Relaxed structures from a DFT study of Li on In's site in In3AlAs4 (P-43m)

They can include metastable forms and reference structures, such as a clean host or a free molecule. Learned potentials proposed many of the starting structures, and made any amorphous part.

A periodic cell (Al6As24In17Li, charge -2), relaxed in r2SCAN+rVV10:
48
Lattice="-5.9727 -5.9727 5.9727 -5.9727 5.9727 5.9727 -5.9727 0 -11.9455" pbc="T T T"
In -8.883 0.029 -8.891
As -7.259 1.495 -7.484
As -10.503 -1.419 -7.399
Al -6.046 0.003 -5.98
In -8.883 2.91 -6.022
In -9.032 -3.062 -5.927
As -10.502 1.435 -4.552
As -10.656 -4.474 -4.46
As -13.237 -1.498 -4.481
As -7.451 -1.444 -4.532
As -4.553 1.421 -4.55
Li -11.942 -2.97 -2.983
In -6.011 -2.979 -2.971
In -14.849 -0.051 -3.046
In -2.986 0.014 -2.987
In -11.943 2.981 -2.986
In -9.033 -0.049 -2.929
As -10.647 -1.493 -1.491
As -16.434 -1.44 -1.44
As -4.547 -1.426 -1.424
As -13.383 1.435 -1.42
As -7.404 1.419 -1.435
As -10.524 4.551 -1.418
In -9.033 -2.927 -0.047
Al -17.843 0.005 0.01
Al -11.909 -0.015 -0.019
Al -5.96 0.02 0.02
In -8.963 2.984 -0.008
As -13.384 -1.421 1.426
As -7.405 -1.436 1.423
As -10.526 1.448 1.447
As -4.488 1.428 1.432
As -7.395 4.544 1.426
In -15.004 0.03 2.915
In -11.953 -2.979 2.977
In -5.959 -2.981 2.995
In -8.957 0.007 2.986
In -5.928 2.995 2.973
As -7.389 -4.553 4.548
As -13.427 1.427 4.542
As -7.386 1.447 4.526
As -10.509 -1.433 4.552
In -8.882 -2.928 6.017
Al -11.956 0.019 5.956
Al -6.005 -0.015 5.994
In -8.952 2.983 5.979
As -10.508 1.418 7.408
As -7.391 4.548 7.39

A periodic cell (Al6As24In17Li), relaxed in r2SCAN+rVV10 with forces of up to 0.13 eV/Å left:
48
Lattice="-5.9727 -5.9727 5.9727 -5.9727 5.9727 5.9727 -5.9727 0 -11.9455" pbc="T T T"
In -8.861 0.012 -8.912
As -7.251 1.457 -7.42
As -10.47 4.507 -7.404
Al -5.986 -0.039 -5.953
In -8.888 2.916 -5.992
In -9.062 -3.062 -5.921
As -7.462 -1.452 -4.554
As -13.292 -1.399 -4.557
As -10.519 1.43 -4.555
As -10.707 -4.472 -4.454
As -4.545 1.401 -4.534
Li -12.092 -2.979 -3.035
In -6.005 -2.997 -2.978
In -9.049 -0.07 -2.97
In -2.963 -0.003 -2.987
In -11.961 2.973 -2.984
In -5.98 2.971 -2.989
As -10.681 -1.475 -1.467
As -7.423 1.39 -1.453
As -4.55 -1.428 -1.443
As -13.421 1.441 -1.418
As -10.51 4.531 -1.427
In -9.051 -2.982 -0.051
Al -17.844 -0.013 -0.001
Al -11.983 0 -0.005
Al -5.969 -0.007 -0.004
In -8.954 2.956 -0.018
As -13.398 -1.425 1.447
As -7.438 -1.434 1.393
As -10.542 1.436 1.42
As -4.491 1.404 1.425
As -7.392 4.525 1.416
In -15.029 0.03 2.915
In -5.927 2.974 2.948
In -5.977 -2.967 2.962
In -8.978 0.003 2.969
As -7.36 -4.565 4.531
As -10.507 -1.44 4.549
As -4.536 -1.425 4.528
As -13.429 1.423 4.523
As -7.406 1.451 4.499
Al -11.966 -0.005 5.947
Al -5.976 0.029 5.927
In -8.882 -2.996 5.989
In -8.966 2.972 5.97
As -10.53 1.418 7.389
As -7.391 4.544 7.379
In -8.929 -0.03 8.928

A periodic cell (Al6As24In17Li, atomic moments summing to 1.1 μB), relaxed in r2SCAN+rVV10 with forces of up to 0.18 eV/Å left:
48
Lattice="-5.9727 -5.9727 5.9727 -5.9727 5.9727 5.9727 -5.9727 0 -11.9455" pbc="T T T"
In -8.885 0.015 -8.984
As -10.488 -1.418 -7.421
As -7.349 1.437 -7.383
In -9.026 -3.058 -5.95
Al -5.973 -0.023 -5.956
In -8.928 2.963 -5.972
As -13.305 -1.45 -4.554
As -7.451 -1.452 -4.553
As -10.68 -4.458 -4.487
As -10.516 1.426 -4.534
As -4.546 1.422 -4.53
Li -12.028 -3.027 -3.011
In -6.003 -2.992 -2.979
In -9.037 -0.081 -2.96
In -14.886 -0.035 -3.02
In -2.98 -0.011 -2.992
In -11.954 2.989 -2.978
In -6.005 2.967 -2.99
As -10.689 -1.506 -1.478
As -16.455 -1.453 -1.447
As -4.551 -1.436 -1.436
As -13.392 1.433 -1.43
As -7.434 1.387 -1.443
As -10.512 4.545 -1.431
In -9.031 -2.965 -0.047
Al -17.849 0.006 -0.017
Al -11.953 -0.009 -0.01
Al -5.979 -0.01 -0.006
In -8.963 2.969 -0.012
As -7.431 -1.432 1.407
As -10.537 1.435 1.427
As -4.527 1.415 1.41
As -7.399 4.53 1.418
As -13.395 -1.409 1.452
In -15.019 0.056 2.925
In -5.969 -2.974 2.955
In -8.978 -0.002 2.978
In -5.952 2.977 2.962
As -7.375 -4.557 4.519
As -10.522 -1.444 4.548
As -13.419 1.426 4.534
As -7.402 1.426 4.524
In -8.908 -2.999 5.97
Al -11.967 0.006 5.956
Al -5.957 0.004 5.955
In -8.959 2.976 5.965
As -10.51 1.413 7.392
As -7.375 4.537 7.363

A periodic cell (Al6As24In17Li, charge +2), relaxed in r2SCAN+rVV10:
48
Lattice="-5.9727 -5.9727 5.9727 -5.9727 5.9727 5.9727 -5.9727 0 -11.9455" pbc="T T T"
As -7.354 -1.382 -10.434
In -9.035 -0.087 -8.83
As -7.323 1.54 -7.492
As -10.561 -1.443 -7.291
As -10.465 4.512 -7.282
In -8.893 -2.848 -5.856
Al -5.864 0.152 -5.948
Al -11.859 0.033 -5.794
In -8.926 2.93 -5.839
As -7.319 -1.273 -4.482
Li -13.433 -4.389 -4.353
As -10.567 -4.414 -4.414
As -13.294 -1.535 -4.399
As -10.358 1.276 -4.267
In -2.967 0.158 -3.073
In -5.856 -2.899 -2.998
In -14.891 -0.035 -2.87
In -11.831 3.022 -2.941
As -11.783 -2.862 -2.849
In -8.924 -0.362 -2.535
As -7.328 -4.393 -1.4
As -4.457 -1.301 -1.442
As -7.317 1.438 -1.399
As -13.367 1.51 -1.377
As -10.48 4.59 -1.347
In -8.927 -2.506 -0.385
Al -17.879 -0.003 0
In -8.829 3.055 -0.018
Al -5.868 0.085 0.069
Al -12.196 0.363 0.4
As -10.361 -4.242 1.236
As -7.31 -1.385 1.43
As -13.41 -1.386 1.545
As -10.345 1.483 1.468
As -4.439 1.506 1.511
As -7.337 4.607 1.482
In -11.884 -3.002 2.978
In -5.934 -2.999 2.976
In -8.829 -0.006 3.043
In -14.92 0.104 3.148
In -5.959 3.006 3.062
As -10.553 -1.315 4.524
As -7.38 -4.487 4.591
As -7.335 1.426 4.674
In -9.031 -2.859 5.894
Al -11.917 0.111 6.034
In -8.909 3.081 5.969
As -10.383 1.451 7.449

A periodic cell (Al6As24In17Li, charge -1, atomic moments summing to 0.6 μB), relaxed in r2SCAN+rVV10 with forces of up to 0.14 eV/Å left:
48
Lattice="-5.9727 -5.9727 5.9727 -5.9727 5.9727 5.9727 -5.9727 0 -11.9455" pbc="T T T"
In -8.868 0.028 -8.9
As -7.249 1.492 -7.467
As -10.503 -1.415 -7.412
Al -6.028 -0.005 -5.974
In -8.875 2.921 -6.014
In -9.04 -3.053 -5.933
As -10.498 1.445 -4.556
As -10.667 -4.474 -4.471
As -13.247 -1.453 -4.503
As -7.448 -1.448 -4.543
As -4.557 1.415 -4.539
Li -11.947 -2.966 -2.986
In -6.01 -2.984 -2.971
In -14.863 -0.04 -3.017
In -9.023 -0.042 -2.962
In -2.983 0.005 -2.986
In -11.943 2.984 -2.986
As -10.639 -1.453 -1.467
As -16.437 -1.444 -1.429
As -4.551 -1.428 -1.426
As -13.388 1.446 -1.417
As -7.409 1.413 -1.433
As -10.52 4.546 -1.415
In -9.036 -2.966 -0.046
Al -17.855 -0.003 0.007
Al -11.941 0.007 0.002
Al -5.964 0.009 0.016
In -8.957 2.982 -0.007
As -13.384 -1.417 1.441
As -7.419 -1.437 1.413
As -10.524 1.448 1.445
As -4.495 1.421 1.437
As -7.391 4.541 1.428
In -15.018 0.028 2.922
In -11.949 -2.981 2.989
In -5.962 -2.982 2.985
In -8.956 0.008 2.986
In -5.929 2.991 2.971
As -7.381 -4.559 4.54
As -13.42 1.42 4.535
As -7.388 1.448 4.527
As -10.496 -1.434 4.561
In -8.877 -2.964 6.015
Al -11.954 0.008 5.96
Al -5.976 0.007 5.973
In -8.957 2.98 5.976
As -10.506 1.414 7.404
As -7.393 4.544 7.388

A periodic cell (Al6As24In17Li, charge +1, atomic moments summing to 0.4 μB), relaxed in r2SCAN+rVV10:
48
Lattice="-5.9727 -5.9727 5.9727 -5.9727 5.9727 5.9727 -5.9727 0 -11.9455" pbc="T T T"
As -7.347 -1.385 -10.428
In -9.018 -0.065 -8.83
As -7.301 1.569 -7.495
As -10.513 -1.471 -7.294
Al -5.845 0.144 -5.975
In -8.822 -2.934 -5.883
Al -11.836 0.021 -5.82
In -8.882 2.964 -5.817
As -7.299 -1.288 -4.526
As -10.553 -4.42 -4.424
As -13.284 -1.524 -4.413
Li -13.411 -4.338 -4.347
As -10.361 1.301 -4.306
In -2.985 0.147 -3.051
In -5.926 -2.937 -2.977
In -5.976 2.969 -2.975
As -11.745 -2.82 -2.866
In -14.845 0.012 -2.865
In -11.855 2.991 -2.916
In -8.923 -0.34 -2.623
As -4.489 -1.319 -1.44
As -7.354 1.431 -1.368
As -10.46 4.586 -1.369
As -7.453 -4.292 -1.31
As -16.406 -1.44 -1.316
As -13.239 1.391 -1.314
In -9.188 -2.335 -0.336
Al -17.868 -0.005 0.003
In -8.874 3.034 0.041
Al -5.897 0.066 0.077
Al -11.804 -0.063 0.154
As -10.398 -4.251 1.28
As -7.365 -1.383 1.431
As -13.384 -1.347 1.549
As -10.406 1.479 1.501
As -4.46 1.504 1.513
As -7.347 4.617 1.486
In -5.959 -2.981 2.977
In -8.833 0.055 3.047
In -14.885 0.126 3.148
In -5.951 3.032 3.073
As -10.573 -1.291 4.516
As -7.392 -4.485 4.603
As -7.322 1.448 4.691
In -9.061 -2.846 5.897
Al -11.962 0.149 6.019
In -8.927 3.09 5.989
As -10.402 1.453 7.461

A periodic cell (Al12As48In35Li, atomic moments summing to 1.2 μB), relaxed in r2SCAN+rVV10:
96
Lattice="5.9727 11.9455 5.9727 5.9727 5.9727 -11.9455 -5.9727 11.9455 -5.9727" pbc="T T T"
As 1.299 19.398 -16.439
In 2.909 17.973 -14.992
As 4.526 13.387 -13.38
As 1.412 16.506 -13.376
As 4.492 19.34 -13.372
As 4.499 25.296 -13.382
In 2.957 14.938 -11.954
In 2.911 20.952 -11.989
In 3.032 9.036 -11.891
Al 5.893 11.926 -11.923
Al -0.042 17.918 -11.939
Al 5.933 17.92 -11.949
Al 5.943 23.885 -11.947
As 1.413 13.373 -10.506
As 7.367 13.366 -10.522
As -1.459 16.482 -10.488
As 4.517 16.488 -10.504
As 1.413 19.344 -10.518
As 7.369 19.348 -10.52
As 4.516 22.455 -10.517
As 7.373 25.328 -10.527
As 4.66 10.447 -10.43
Li 5.951 8.923 -8.969
In 3.03 11.907 -9.031
In 5.948 14.92 -8.951
In 2.965 17.93 -8.95
In 5.953 20.911 -8.952
In 2.967 23.901 -8.967
In 8.927 23.906 -8.953
In 5.953 26.893 -8.958
In 3.026 6.035 -8.924
In 0.005 8.964 -8.95
In 8.853 11.893 -8.923
In -0.022 14.926 -8.945
In 8.937 17.942 -8.949
As 4.624 7.442 -7.412
As 1.447 10.529 -7.413
As 7.264 10.452 -7.439
As -1.462 13.377 -7.381
As 4.518 13.361 -7.394
As 1.405 16.491 -7.391
As 7.386 16.492 -7.4
As 4.534 19.345 -7.384
As 10.495 19.354 -7.38
As 1.415 22.464 -7.403
As 7.39 22.461 -7.389
As 4.526 25.324 -7.397
In 3.011 8.936 -6.01
Al -0.008 11.942 -5.984
Al 5.966 11.925 -5.979
Al -5.958 11.959 -5.963
In 2.97 14.932 -5.971
In 8.941 14.932 -5.966
Al -0.039 17.906 -5.959
Al 5.974 17.926 -5.954
In 2.972 20.91 -5.964
Al 5.959 23.895 -5.97
In -3.071 14.897 -5.927
As 1.414 7.416 -4.551
As -1.45 10.533 -4.549
As 4.514 10.52 -4.536
As 1.401 13.379 -4.541
As 7.372 13.384 -4.541
As -1.487 16.488 -4.535
As 4.527 16.497 -4.537
As 10.498 16.503 -4.545
As 1.402 19.342 -4.549
As 7.418 19.362 -4.544
As 4.531 22.465 -4.533
In -0.021 2.991 -2.969
In 2.955 5.981 -2.977
In -0.028 8.979 -2.996
In 5.954 8.957 -2.992
In 2.965 11.954 -2.981
In -0.05 14.931 -2.982
In 5.957 14.945 -2.972
In 2.964 17.928 -2.978
In -0.04 20.89 -2.99
In 2.967 23.898 -2.981
As 1.399 4.554 -1.412
As 4.524 7.403 -1.42
As 1.403 10.524 -1.425
As 4.529 13.375 -1.416
As 1.403 16.487 -1.434
As 7.4 16.51 -1.431
As 4.536 19.345 -1.427
As 1.403 22.446 -1.447
In 2.956 8.956 0.007
Al 5.958 11.938 0.007
In 2.965 14.938 0.006
In 8.941 14.938 0.005
Al 5.959 17.918 0.011
In 2.973 20.913 -0.005
As 4.512 10.523 1.435
As 7.376 13.377 1.432
As 4.518 16.496 1.44

A periodic cell (Al12As48In35Li, charge -1, atomic moments summing to 0.6 μB), relaxed in r2SCAN+rVV10:
96
Lattice="5.9727 11.9455 5.9727 5.9727 5.9727 -11.9455 -5.9727 11.9455 -5.9727" pbc="T T T"
As 1.308 19.382 -16.435
In 2.927 17.961 -14.988
In 2.98 11.954 -14.923
In -0.001 14.94 -14.933
As 1.431 16.492 -13.377
As 4.502 19.343 -13.373
As 4.527 25.296 -13.381
In 2.979 14.925 -11.956
Al -0.03 17.913 -11.954
Al 5.945 17.922 -11.953
In 2.912 20.971 -12.003
In 3.065 9.029 -11.891
Al 0.013 11.939 -11.943
Al 5.925 11.923 -11.919
In -2.983 14.931 -11.946
Al 5.961 23.884 -11.941
As 1.44 13.359 -10.505
As 7.396 13.363 -10.52
As -1.432 16.472 -10.494
As 4.534 16.482 -10.512
As 1.429 19.34 -10.532
As 7.385 19.346 -10.523
As 4.529 22.448 -10.526
As 4.68 10.443 -10.438
Li 5.974 8.932 -8.96
In 0.036 8.954 -8.955
In -2.978 11.943 -8.955
In 3.064 11.9 -9.02
In 5.97 14.918 -8.954
In 2.979 17.93 -8.959
In 8.957 17.937 -8.952
In 5.968 20.913 -8.954
In 2.992 23.897 -8.967
In 3.053 6.022 -8.914
In 8.877 11.894 -8.896
In 0.001 14.914 -8.947
As 4.661 7.433 -7.451
As 7.26 10.443 -7.474
As 1.472 10.518 -7.413
As -1.439 13.371 -7.379
As 4.548 13.359 -7.39
As 1.424 16.489 -7.397
As 7.405 16.486 -7.404
As 4.555 19.337 -7.392
As 10.517 19.338 -7.385
As 1.432 22.457 -7.409
As 7.414 22.45 -7.394
As 4.55 25.314 -7.396
Al 0.013 5.968 -5.963
In 3.063 8.923 -6.029
In -2.978 8.958 -5.978
Al -5.933 11.943 -5.962
Al 0.016 11.93 -5.985
Al 6.027 11.925 -5.989
In 2.995 14.927 -5.977
In 8.969 14.927 -5.967
Al -0.027 17.894 -5.961
Al 6 17.923 -5.957
In 2.989 20.898 -5.97
In -3.058 14.883 -5.919
As 1.447 7.416 -4.56
As 4.547 10.525 -4.551
As 1.415 19.337 -4.554
As -1.429 10.527 -4.549
As 1.419 13.381 -4.545
As 7.397 13.388 -4.535
As -1.479 16.485 -4.534
As 4.546 16.498 -4.54
As 10.514 16.494 -4.549
As 7.444 19.352 -4.548
As 4.553 22.453 -4.539
In -0.001 2.98 -2.97
In 2.976 5.968 -2.984
In 0.002 8.971 -3.002
In 5.971 8.95 -3.001
In 2.989 11.949 -2.995
In -0.039 14.925 -2.984
In 5.981 14.945 -2.973
In 2.982 17.924 -2.981
In -0.019 20.886 -2.987
As 1.428 22.442 -1.453
As 1.421 4.545 -1.417
As -1.416 7.405 -1.439
As 4.54 7.397 -1.426
As 1.424 10.528 -1.432
As 4.546 13.373 -1.422
As 1.418 16.486 -1.437
As 7.415 16.503 -1.433
As 4.56 19.34 -1.429
In 2.973 8.955 0.004
Al 5.976 11.934 0.001
In 2.979 14.933 0.001
As 4.532 10.519 1.43
As 7.4 13.368 1.428
As 4.54 16.489 1.435
As 1.427 19.348 1.418

A periodic cell (Al12As48In35Li, charge -2), relaxed in r2SCAN+rVV10:
96
Lattice="5.9727 11.9455 5.9727 5.9727 5.9727 -11.9455 -5.9727 11.9455 -5.9727" pbc="T T T"
As 1.303 19.412 -16.427
In 2.982 11.951 -14.921
In 0.003 14.958 -14.931
As 1.433 16.51 -13.371
As 4.496 19.349 -13.376
As 4.53 25.307 -13.382
In 2.972 14.932 -11.957
Al -0.053 17.931 -11.965
Al 5.943 17.929 -11.958
In 2.911 20.968 -12.001
In 3.06 9.022 -11.889
Al 0.01 11.947 -11.946
Al 5.919 11.919 -11.924
Al 5.966 23.896 -11.941
As 1.44 13.36 -10.508
As 7.394 13.357 -10.519
As -1.422 16.476 -10.497
As 4.538 16.487 -10.516
As 1.424 19.343 -10.532
As 7.388 19.342 -10.518
As 4.535 22.454 -10.529
As 4.678 10.443 -10.445
Li 5.978 8.949 -8.958
In 0.045 8.958 -8.954
In -2.972 11.943 -8.951
In 3.06 11.889 -9.025
In 0.005 14.911 -8.952
In 5.968 14.915 -8.959
In 2.973 17.927 -8.967
In 5.968 20.913 -8.956
In 2.992 23.897 -8.964
In 3.06 6.027 -8.893
In 8.884 11.892 -8.895
In 8.961 17.929 -8.947
As 4.677 7.466 -7.465
As 7.267 10.449 -7.469
As 1.48 10.514 -7.4
As -1.423 13.372 -7.385
As 4.543 13.358 -7.396
As 1.422 16.49 -7.395
As 7.398 16.485 -7.4
As 4.547 19.34 -7.396
As 10.518 19.34 -7.383
As 1.424 22.459 -7.406
As 7.408 22.451 -7.39
As 4.55 25.324 -7.401
In 2.987 2.992 -5.966
Al 0.008 5.969 -5.962
In 3.058 8.888 -6.026
In -2.973 8.965 -5.972
Al 0.021 11.924 -5.989
Al 6.023 11.924 -5.991
Al -5.914 11.961 -5.955
In 2.992 14.923 -5.982
In 8.973 14.937 -5.96
Al -0.028 17.899 -5.964
Al 5.997 17.93 -5.956
In 2.988 20.906 -5.97
In -3.048 14.859 -5.922
As 1.438 7.41 -4.55
As 4.542 10.52 -4.561
As 1.421 19.335 -4.552
As -1.425 10.532 -4.542
As 1.422 13.378 -4.543
As 7.398 13.388 -4.532
As -1.476 16.488 -4.543
As 4.547 16.495 -4.546
As 10.521 16.509 -4.549
As 7.448 19.346 -4.541
As 4.559 22.456 -4.54
In -3.052 11.998 -3.057
In 0.002 2.985 -2.959
In 2.972 5.958 -2.983
In 0 8.964 -3
In 5.965 8.954 -3.006
In 2.987 11.935 -2.998
In -0.041 14.927 -2.992
In 5.978 14.945 -2.972
In 2.986 17.919 -2.981
In -0.01 20.891 -2.989
As 1.432 4.544 -1.405
As -1.424 7.415 -1.436
As 4.537 7.401 -1.43
As 1.419 10.525 -1.425
As 4.539 13.372 -1.427
As 1.413 16.484 -1.433
As 7.412 16.504 -1.428
As 4.558 19.348 -1.43
As 1.43 22.444 -1.445
In 2.968 8.949 0.006
Al 5.974 11.943 0.004
In 2.979 14.933 0.004
As 4.536 10.516 1.425
As 7.401 13.372 1.436
As 4.544 16.486 1.437
As 1.428 19.352 1.43

A periodic cell (Al12As48In35Li, charge +2), relaxed in r2SCAN+rVV10:
96
Lattice="5.9727 11.9455 5.9727 5.9727 5.9727 -11.9455 -5.9727 11.9455 -5.9727" pbc="T T T"
As 1.354 19.403 -16.444
In 0.033 14.958 -14.917
In 3.016 17.971 -14.87
In 2.95 23.511 -14.528
As 1.46 16.505 -13.363
As 4.613 13.346 -13.291
As 4.546 19.434 -13.347
As 4.558 25.291 -13.348
In 2.927 21.334 -12.36
Al 0.085 18.012 -11.988
Al 0.001 11.981 -11.921
In -2.934 14.933 -11.901
In 3.022 14.942 -11.933
Al 5.97 17.953 -11.943
As 1.528 19.578 -10.732
As -1.371 16.569 -10.56
As 4.537 22.501 -10.571
As 4.588 10.37 -10.459
As 1.473 13.37 -10.496
As 4.572 16.502 -10.514
Li 4.448 7.511 -10.412
As 7.505 13.177 -10.298
In 2.986 18.043 -9.081
In -2.965 11.967 -8.953
In 6.045 14.933 -8.997
In 0.019 14.966 -8.958
In 0.076 20.888 -8.968
In 5.931 20.9 -9.032
As 6.104 9.018 -8.907
In 2.995 11.899 -8.924
In 3.033 23.869 -8.935
As 4.583 7.475 -7.565
As 1.443 16.585 -7.463
As 7.334 22.546 -7.485
As 1.386 10.538 -7.395
As -1.437 13.41 -7.376
As 4.549 13.415 -7.44
As 7.414 16.51 -7.411
As 4.542 19.373 -7.421
As 10.518 19.363 -7.389
As 1.443 22.477 -7.395
As 4.565 25.347 -7.398
In 8.834 20.977 -6.116
In 2.992 9.008 -6.031
In 2.972 15.015 -6.005
In 8.992 14.96 -6.024
Al 0.002 17.936 -5.954
Al 5.971 17.929 -6.003
In 2.997 20.918 -5.971
Al -0.004 6.016 -5.934
In -2.934 8.983 -5.948
Al 0.005 11.991 -5.941
In -2.957 15.002 -5.931
Al 5.703 12.266 -5.668
As 1.479 7.432 -4.554
As 1.49 13.388 -4.552
As 7.419 19.357 -4.562
As 4.547 10.495 -4.518
As -1.419 10.562 -4.506
As 7.471 13.419 -4.513
As -1.418 16.525 -4.474
As 4.559 16.519 -4.548
As 10.519 16.516 -4.532
As 1.449 19.356 -4.541
As 4.555 22.479 -4.544
In 0.028 3.003 -2.976
In -2.92 6.019 -2.968
In 3.027 5.992 -2.984
In 0.028 8.967 -2.955
In 0.047 14.925 -3.001
In 5.95 14.947 -2.98
In 2.991 17.931 -2.971
In -0.018 20.873 -2.993
In 5.97 20.912 -2.996
In 2.962 11.929 -2.926
In 8.83 17.805 -2.938
As 1.46 4.556 -1.429
As 4.574 7.422 -1.428
As 4.551 13.377 -1.419
As 1.434 16.516 -1.419
As 4.562 19.36 -1.425
As 1.469 22.435 -1.445
As 1.442 10.471 -1.342
As 7.361 16.448 -1.338
Al 0.026 23.825 -0.073
Al 5.986 11.949 0.005
In 3.002 14.969 -0.01
Al 0.055 17.97 0.048
Al 0.095 5.937 0.088
In 2.992 8.859 0.11
As 4.557 10.516 1.435
As 1.456 13.396 1.413
As 7.415 13.383 1.441
As 4.564 16.502 1.447
As 1.488 19.393 1.464
In 2.993 11.953 2.969

A periodic cell (Al6As24In17Li, charge +2), relaxed in HSE06:
48
Lattice="-5.9727 -5.9727 5.9727 -5.9727 5.9727 5.9727 -5.9727 0 -11.9455" pbc="T T T"
As -7.356 -1.384 -10.43
In -9.033 -0.084 -8.831
As -7.325 1.543 -7.497
As -10.552 -1.447 -7.286
As -10.46 4.513 -7.286
Al -5.86 0.152 -5.952
In -8.895 -2.85 -5.842
Al -11.852 0.033 -5.791
In -8.929 2.929 -5.841
As -7.317 -1.271 -4.484
Li -13.436 -4.394 -4.359
As -10.574 -4.417 -4.418
As -13.291 -1.543 -4.397
As -10.351 1.277 -4.264
In -2.97 0.158 -3.071
In -5.868 -2.898 -2.995
As -11.792 -2.876 -2.857
In -14.888 -0.033 -2.872
In -11.829 3.021 -2.941
In -8.913 -0.364 -2.536
As -7.328 -4.399 -1.4
As -4.458 -1.308 -1.444
As -7.318 1.442 -1.404
As -13.375 1.519 -1.376
As -10.473 4.592 -1.355
In -8.92 -2.514 -0.384
Al -17.882 -0.008 -0.002
In -8.83 3.055 -0.016
Al -5.87 0.084 0.064
Al -12.211 0.382 0.413
As -10.361 -4.243 1.239
As -7.313 -1.386 1.427
As -13.415 -1.387 1.544
As -10.349 1.492 1.476
As -4.438 1.504 1.51
As -7.341 4.606 1.485
In -11.881 -2.997 2.975
In -5.935 -2.993 2.98
In -8.827 0 3.041
In -14.919 0.111 3.14
In -5.955 3.007 3.062
As -10.544 -1.317 4.521
As -7.381 -4.486 4.59
As -7.332 1.429 4.674
In -9.028 -2.863 5.897
Al -11.915 0.106 6.035
In -8.909 3.077 5.974
As -10.386 1.453 7.454

A periodic cell (Al6As24In17Li, net moment 2 μB), relaxed in HSE06 with forces of up to 0.11 eV/Å left:
48
Lattice="-5.9727 -5.9727 5.9727 -5.9727 5.9727 5.9727 -5.9727 0 -11.9455" pbc="T T T"
As -10.465 -1.432 -7.427
As -10.491 4.513 -7.422
As -7.449 1.345 -7.315
Al -11.869 0.038 -6.014
In -9.018 -3.055 -5.927
Al -5.931 -0.051 -5.922
In -8.933 3.025 -5.93
As -10.673 -4.469 -4.489
As -7.455 -1.45 -4.532
As -10.487 1.436 -4.519
As -4.532 1.44 -4.532
Li -12.07 -3.058 -3.025
In -5.994 -2.992 -2.974
In -14.908 0.008 -2.959
In -2.976 -0.007 -3.004
In -11.957 2.985 -2.973
In -6 2.968 -2.979
In -9.041 -0.088 -2.932
As -10.722 -1.527 -1.516
As -4.539 -1.431 -1.443
As -13.376 1.438 -1.404
As -7.433 1.394 -1.448
As -10.498 4.536 -1.438
In -9.045 -2.944 -0.074
Al -17.85 0.009 -0.011
Al -11.916 -0.013 -0.011
Al -5.986 -0.012 -0.016
In -8.96 2.965 -0.012
As -7.434 -1.441 1.398
As -10.523 1.441 1.439
As -4.534 1.417 1.408
As -7.4 4.525 1.415
As -13.369 -1.39 1.462
In -2.944 -0.028 2.903
In -15.012 0.062 2.93
In -5.973 -2.964 2.954
In -8.966 -0.007 2.968
In -5.955 2.978 2.961
As -7.364 -4.562 4.507
As -10.507 -1.44 4.544
As -13.42 1.435 4.536
As -7.398 1.423 4.52
In -8.927 -3.04 5.939
Al -11.961 0.008 5.959
In -8.962 2.975 5.953
As -7.408 -1.367 7.327
As -10.503 1.421 7.398
As -7.365 4.518 7.35

A periodic cell (Al6As24In17Li, charge -1, net moment 1 μB), relaxed in HSE06 with forces of up to 0.15 eV/Å left:
48
Lattice="-5.9727 -5.9727 5.9727 -5.9727 5.9727 5.9727 -5.9727 0 -11.9455" pbc="T T T"
In -8.87 0.028 -8.894
As -7.253 1.49 -7.46
As -10.502 -1.424 -7.411
Al -6.032 -0.009 -5.972
In -8.876 2.917 -6.012
In -9.039 -3.058 -5.934
As -10.502 1.448 -4.552
As -10.662 -4.478 -4.476
As -7.452 -1.457 -4.54
As -13.252 -1.439 -4.506
As -4.559 1.414 -4.539
Li -11.947 -2.972 -2.986
In -6.011 -2.986 -2.969
In -14.869 -0.036 -3.012
In -9.018 -0.036 -2.971
In -2.983 0.008 -2.986
In -11.943 2.988 -2.985
As -10.631 -1.438 -1.46
As -16.434 -1.453 -1.432
As -4.547 -1.431 -1.431
As -13.388 1.447 -1.423
As -7.413 1.416 -1.435
As -10.518 4.55 -1.421
In -9.036 -2.974 -0.045
Al -17.85 -0.006 0.005
Al -11.949 0.013 0.009
Al -5.962 0.01 0.01
In -8.961 2.984 -0.009
As -13.386 -1.425 1.442
As -7.421 -1.438 1.409
As -10.52 1.449 1.449
As -4.49 1.418 1.438
As -7.396 4.538 1.431
In -15.016 0.029 2.917
In -11.946 -2.981 2.991
In -5.965 -2.981 2.983
In -8.956 0.005 2.986
In -5.926 2.989 2.968
As -7.38 -4.557 4.542
As -13.422 1.417 4.533
As -7.391 1.452 4.522
As -10.496 -1.434 4.563
In -8.876 -2.967 6.016
Al -11.955 0.01 5.966
Al -5.972 0.013 5.966
In -8.954 2.984 5.978
As -10.504 1.419 7.406
As -7.394 4.548 7.393

A periodic cell (Al6As24In17Li, charge -2), relaxed in HSE06:
48
Lattice="-5.9727 -5.9727 5.9727 -5.9727 5.9727 5.9727 -5.9727 0 -11.9455" pbc="T T T"
In -8.883 0.029 -8.891
As -7.259 1.495 -7.484
As -10.503 -1.419 -7.399
Al -6.046 0.003 -5.98
In -8.883 2.91 -6.022
In -9.032 -3.062 -5.927
As -10.502 1.435 -4.552
As -10.656 -4.474 -4.46
As -13.237 -1.498 -4.481
As -7.451 -1.444 -4.532
As -4.553 1.421 -4.55
Li -11.942 -2.97 -2.983
In -6.011 -2.979 -2.971
In -14.849 -0.051 -3.046
In -2.986 0.014 -2.987
In -11.943 2.981 -2.986
In -9.033 -0.049 -2.929
As -10.647 -1.493 -1.491
As -16.434 -1.44 -1.44
As -4.547 -1.426 -1.424
As -13.383 1.435 -1.42
As -7.404 1.419 -1.435
As -10.524 4.551 -1.418
In -9.033 -2.927 -0.047
Al -17.843 0.005 0.01
Al -11.909 -0.015 -0.019
Al -5.96 0.02 0.02
In -8.963 2.984 -0.008
As -13.384 -1.421 1.426
As -7.405 -1.436 1.423
As -10.526 1.448 1.447
As -4.488 1.428 1.432
As -7.395 4.544 1.426
In -15.004 0.03 2.915
In -11.953 -2.979 2.977
In -5.959 -2.981 2.995
In -8.957 0.007 2.986
In -5.928 2.995 2.973
As -7.389 -4.553 4.548
As -13.427 1.427 4.542
As -7.386 1.447 4.526
As -10.509 -1.433 4.552
In -8.882 -2.928 6.017
Al -11.956 0.019 5.956
Al -6.005 -0.015 5.994
In -8.952 2.983 5.979
As -10.508 1.418 7.408
As -7.391 4.548 7.39
